Computed values

| formula | space group | case | theory | remark | result |
|---|---|---|---|---|---|
| ZnMgCaN2 | #13 | on the lattice of SrMgZnN2 | DFT-PBE | - | avg. NN distance r_NN 2.244 angstrom; mean first-shell distance ⟨R⟩ for the Ca site 2.800 angstrom |
| ZrCoLu2O6 | #225 | - | DFT-PBE | doubtful | avg. NN distance r_NN 2.078 angstrom; lattice parameter a 7.829 angstrom; mean distance d_avg of the 12 nearest atoms from the Lu site 2.769 angstrom |
| Bi4S3Te3 | - | sheet, +3% uniaxial strain in its plane, at right angles to a shortest lattice vector, other dimensions held | DFT-PBEsol | - | avg. NN distance r_NN 2.904 angstrom; thickness t measured between outermost atomic centres 7.130 angstrom; shortest S–X distance (X in the first shell) 2.741 angstrom; maximum first-shell S–neighbour separation r_max 3.218 angstrom |
| ZnS | R3m | +4.5% shear strain between [11-20] and [0001] | DFT-PBE | - | avg. NN distance r_NN 2.350 angstrom; shortest S–X distance (X in the first shell) 2.349 angstrom; maximum first-shell S–neighbour separation r_max 2.369 angstrom |
| Cu2MgO3 | #59 | +3% biaxial strain in the (001) plane, other dimensions held | DFT-PBEsol | - | avg. NN distance r_NN 1.932 angstrom; shortest O–X distance (X in the first shell) 1.885 angstrom; maximum first-shell O–neighbour separation r_max 2.159 angstrom |
| BeSiCSe | - | sheet | DFT-PBE | - | avg. NN distance r_NN 1.949 angstrom; thickness t measured between outermost atomic centres 3.273 angstrom; lattice parameter a 3.335 angstrom; mean distance d_avg of the 3 nearest atoms from the Se site 2.392 angstrom |
| SnHfPb2O6 | #123 | on the lattice of Pb2TiSnO6 | DFT-PBEsol | - | avg. NN distance r_NN 2.159 angstrom; mean distance d_avg of the 6 nearest atoms from the Hf site 2.005 angstrom |
| Ti6SeS5 | #187 | +1.5% biaxial strain in the (0001) plane, other dimensions held | DFT-PBEsol | - | avg. NN distance r_NN 2.479 angstrom; shortest Ti–X distance (X in the first shell) 2.461 angstrom; maximum first-shell Ti–neighbour separation r_max 2.582 angstrom |
| lonsdaleite (C) | P63/mmc | -4.5% biaxial strain in the (10-10) plane, other dimensions held | DFT-PBE | - | avg. NN distance r_NN 1.492 angstrom; shortest C–X distance (X in the first shell) 1.492 angstrom; maximum first-shell C–neighbour separation r_max 1.526 angstrom |
| TiSSe | P63mc | on the lattice of MoSSe | PBE+D3(BJ) | - | avg. NN distance r_NN 2.429 angstrom; mean distance d_avg of the 6 nearest atoms from the Ti site 2.459 angstrom |
| Tl2PbGeTe2 | - | nanosheet, +2.4% uniaxial strain along a shortest lattice vector | DFT-PBEsol | - | avg. NN distance r_NN 2.787 angstrom; thickness t measured between outermost atomic centres 9.133 angstrom; shortest Tl–X distance (X in the first shell) 2.659 angstrom; maximum first-shell Tl–neighbour separation r_max 2.916 angstrom; in-plane strain perpendicular to the loading direction -0.759 % |
| VCrP2 | #164 | on the lattice of CrVAs2 | DFT-PBEsol | - | avg. NN distance r_NN 2.480 angstrom; mean distance d_avg of the 6 nearest atoms from the P site 2.489 angstrom |
| HfSiC2 | #8 | +1.2% shear strain between [001] and [010] | DFT-PBEsol | - | avg. NN distance r_NN 1.966 angstrom; shortest Si–X distance (X in the first shell) 1.845 angstrom; maximum first-shell Si–neighbour separation r_max 1.990 angstrom |
| VHfO4 | #119 | -3% biaxial strain in the (001) plane, other dimensions held | DFT-PBE | - | avg. NN distance r_NN 1.927 angstrom; shortest O–X distance (X in the first shell) 1.909 angstrom; maximum first-shell O–neighbour separation r_max 2.181 angstrom |
| ordered GeS0.5Se0.5 | #11 | +4.5% shear strain between [100] and [010] | rev-vdW-DF2 | - | avg. NN distance r_NN 2.488 angstrom; shortest Se–X distance (X in the first shell) 2.564 angstrom; maximum first-shell Se–neighbour separation r_max 2.597 angstrom |
| CuLi2As | #225 | on the lattice of Li2NaAs | DFT (LDA) | - | avg. NN distance r_NN 2.715 angstrom; mean distance d_avg of the 8 nearest atoms from the Cu site 2.715 angstrom |